(0001)-oriented wurtzite-phase ZnO, surface-hydroxylated to 5.6 bridging OH groups/nm², surface Zn atom (bonded to 3 O, and to F of the adsorbate; 1.4 Å below the adsorbate-free surface's top heavy atom; one of 2 alike) beside reacted NF3 (split into NO (with O from the slab, on O) and 3 × F (on Zn)), at a coverage of 0.92/nm²; PBEsol ΔSCF on r2SCAN+rVV10 geometries (remark: its lab check passed, but had no case like this; the slab has an unscreened polarization field; the slab's own field lowers the top's lines by roughly 0.2 eV against the substrate's; other products may be lower); Zn 2p3/2 binding energy shift relative to the substrate peak 0.30 eV